MACE-MPA-0 (machine-learned potential) run on cubic Cu4OS (space group P-43m) finished: frequency of the lowest Γ-point optical mode (negative values denote imaginary frequencies) = -36.84 1/cm
r2SCAN meta-GGA run on orthorhombic Pb2SnTiO6 (space group Pmm2), [100]–[010] shear strain: +4.5% finished: computed Eg (direct) = 2.326 eV
PET-OMat-S (machine-learned potential) run on NiAs-type chromium(II) telluride (space group P63/mmc), +2% biaxial strain parallel to (0001), zero out-of-plane strain (remark: not the ground state) finished: strain energy = 6.512 meV atom⁻¹, mean in-plane stress σ∥ (positive = tensile) = 2.112 GPa
MACE-MPA-0 (machine-learned potential) run on tetragonal BaCoFeAs2 (space group I-4m2) finished: VRH shear modulus G = 33.93 GPa, Young's modulus (Voigt–Reuss–Hill average) = 90.14 GPa, single-crystal elastic constant C11 = 143.1 GPa, single-crystal elastic constant C12 = 48.76 GPa, single-crystal elastic constant C13 = 76.17 GPa, single-crystal elastic constant C33 = 101.4 GPa